Computed values

Formula, Space group, Theory, Resistivity ρ at 300 K [μΩ cm], experiment
Al3CuDy, I4mm, DFT-r2SCAN, 12.0, -
Os3ReB4, P-6m2, DFT-r2SCAN, 9.4, -
AlCuDy, P-62m, DFT-r2SCAN, 35.9, -
HfN, P63/mmc, DFT-PBEsol, 33.5, "HfN (cubic, Fm-3m): resistivity 33 μΩ cm (298 K)"
C15 Al2Ca, -, DFT-r2SCAN, 10.1, -
Ru4TaHfSc2, P4/mmm, DFT-r2SCAN, 4.3, -
Ti5B4C3, Cmmm, DFT-r2SCAN, 28.5, -
Ac4AsS3, I4/mmm, DFT-r2SCAN, 19.2, -
OsRe2B6, P63/mmc, DFT-PBEsol, 7.7, -
Zr3ScC4, Pm-3m, DFT-PBEsol, 7.3, -
SnIn3O6, R3, DFT-r2SCAN, 52.6, -
Ir8MgSc4Lu3, Pmmm, DFT-r2SCAN, 2.6, -
Bi3SnSb6, R3m, DFT-PBEsol, 27.5, -
Zn15Li2Na2, R-3m, DFT-r2SCAN, 18.3, -
Al6Zn8Cu3Ca2, R-3m, DFT-r2SCAN, 14.6, -
Co2YSi2, P4/nmm, DFT-r2SCAN, 53.6, -